First-principles data

1. RuNi7 in Fm-3m: WC (remark: doubtful: it includes the strain energy of another functional's geometry) formation energy from the elements 0.09 eV/atom
2. ordered Cd0.8Mg0.2S in R3m: r²SCAN+rVV10 (remark: doubtful: it includes the strain energy of another functional's geometry) formation energy from the elements -0.98 eV/atom
3. palladium diantimonide (PdSb2) in Pnnm: GGA-PBEsol formation energy from the elements -0.36 eV/atom
4. Sr6SeTe5 in C2/m: HSE formation energy from the elements -2.00 eV/atom
5. ordered GaP0.5Sb0.5 in Cm: HSE formation energy from the elements -0.31 eV/atom
6. Mo3SnS6Se2 in P3m1: rVV10 formation energy from the elements -0.62 eV/atom
7. TiAg2In in P2/m: PET-OMat-S (machine-learned potential) formation energy from the elements 0.03 eV/atom
8. AgPt5 in P4/mmm: HSE formation energy from the elements 0.00 eV/atom
9. Ca2Cu2SbAs in P-6m2: r²SCAN+D3(BJ) formation energy from the elements -0.85 eV/atom
10. LaY3Ag4Te8 in P1: r²SCAN formation energy from the elements -1.11 eV/atom
11. CsSbS2 in R-3m: MACE-MPA-0 (machine-learned potential) formation energy from the elements -0.64 eV/atom
12. LiFe2Si in Fm-3m: GGA-PBEsol formation energy from the elements -0.21 eV/atom
13. Li2MgZnN2 in R3m: PET-OMat-S (machine-learned potential) formation energy from the elements -0.51 eV/atom
14. ZrPtCu2 in Cmcm: SOGGA formation energy from the elements -0.46 eV/atom
15. ordered Si0.5Ge0.125Sn0.375 in R3m: r²SCAN+SOC (remark: doubtful: it includes the strain energy of another functional's geometry) formation energy from the elements 0.18 eV/atom
16. InGa3NAs3 in Pm: HSE formation energy from the elements -0.24 eV/atom